La3SbO (Pm-3m) by r²SCAN+rVV10, from the elastic constants -> longitudinal sound speed of a polycrystal 4.10 km/s, shear sound speed of a polycrystal 2.06 km/s, Debye temperature from the elastic constants 234 K
SrAgAsO4 (Cmcm) by r²SCAN, from the elastic constants -> longitudinal sound speed of a polycrystal 4.78 km/s, shear sound speed of a polycrystal 2.20 km/s, Debye temperature from the elastic constants 291 K
Hf3ZnO (Cmcm) by r²SCAN, from the elastic constants -> longitudinal sound speed of a polycrystal 4.69 km/s, shear sound speed of a polycrystal 2.64 km/s, Debye temperature from the elastic constants 343 K
ZrTi2Ga5 (I4/mmm) by r²SCAN+rVV10, from the elastic constants -> longitudinal sound speed of a polycrystal 5.72 km/s, shear sound speed of a polycrystal 3.40 km/s, Debye temperature from the elastic constants 443 K
SrPtIn6 (P4/mmm) by r²SCAN+rVV10, from the elastic constants -> longitudinal sound speed of a polycrystal 3.42 km/s, shear sound speed of a polycrystal 1.70 km/s, Debye temperature from the elastic constants 193 K
Ni2AlO2(BO3) (Pbam) by r²SCAN+U, from the elastic constants -> longitudinal sound speed of a polycrystal 8.30 km/s, shear sound speed of a polycrystal 4.48 km/s, Debye temperature from the elastic constants 707 K
Ti3GeO8 (C222) by r²SCAN, from the elastic constants -> longitudinal sound speed of a polycrystal 8.28 km/s, shear sound speed of a polycrystal 4.01 km/s, Debye temperature from the elastic constants 594 K
La9Ni5O19 (Fmm2) by r²SCAN+U, from the elastic constants -> longitudinal sound speed of a polycrystal 5.71 km/s, shear sound speed of a polycrystal 3.04 km/s, Debye temperature from the elastic constants 415 K
Nb2Se (P4/nmm) by r²SCAN+rVV10, from the elastic constants -> longitudinal sound speed of a polycrystal 4.34 km/s, shear sound speed of a polycrystal 2.47 km/s, Debye temperature from the elastic constants 283 K
ScAu2 (I4/mmm) by r²SCAN+rVV10, from the elastic constants -> longitudinal sound speed of a polycrystal 3.97 km/s, shear sound speed of a polycrystal 2.01 km/s, Debye temperature from the elastic constants 252 K
GdMnAl4 (Pmma) by r²SCAN, from the elastic constants -> longitudinal sound speed of a polycrystal 5.90 km/s, shear sound speed of a polycrystal 3.62 km/s, Debye temperature from the elastic constants 455 K
PbMg7Sc16O32 (P-43m) by r²SCAN, from the elastic constants -> longitudinal sound speed of a polycrystal 7.98 km/s, shear sound speed of a polycrystal 4.28 km/s, Debye temperature from the elastic constants 616 K
V5Te4 (C2/m) by r²SCAN+rVV10, from the elastic constants -> longitudinal sound speed of a polycrystal 3.93 km/s, shear sound speed of a polycrystal 2.31 km/s, Debye temperature from the elastic constants 268 K
Ba24TiSi7O40 (I-4m2) by r²SCAN, from the elastic constants -> longitudinal sound speed of a polycrystal 4.87 km/s, shear sound speed of a polycrystal 2.64 km/s, Debye temperature from the elastic constants 341 K
Ba7SrCu16O16 (I-42m) by r²SCAN, from the elastic constants -> longitudinal sound speed of a polycrystal 4.26 km/s, shear sound speed of a polycrystal 1.98 km/s, Debye temperature from the elastic constants 259 K
Sr2Pd2In (C2/c) by r²SCAN+rVV10, from the elastic constants -> longitudinal sound speed of a polycrystal 3.70 km/s, shear sound speed of a polycrystal 1.94 km/s, Debye temperature from the elastic constants 219 K
Hg5TeSe4 (P3m1) by r²SCAN+rVV10, from the elastic constants -> longitudinal sound speed of a polycrystal 2.87 km/s, shear sound speed of a polycrystal 1.21 km/s, Debye temperature from the elastic constants 130 K
SrAuIn (Pnma) by r²SCAN+rVV10, from the elastic constants -> longitudinal sound speed of a polycrystal 3.21 km/s, shear sound speed of a polycrystal 1.61 km/s, Debye temperature from the elastic constants 179 K
Ca5Rh14B10 (Fmmm) by r²SCAN, from the elastic constants -> longitudinal sound speed of a polycrystal 6.57 km/s, shear sound speed of a polycrystal 3.65 km/s, Debye temperature from the elastic constants 511 K
V3Sb4 (C2/m) by r²SCAN+rVV10, from the elastic constants -> longitudinal sound speed of a polycrystal 4.70 km/s, shear sound speed of a polycrystal 2.81 km/s, Debye temperature from the elastic constants 333 K
pyrite-type ZnSe2 (Pa-3) by r²SCAN+rVV10, from the elastic constants -> longitudinal sound speed of a polycrystal 4.37 km/s, shear sound speed of a polycrystal 2.35 km/s, Debye temperature from the elastic constants 282 K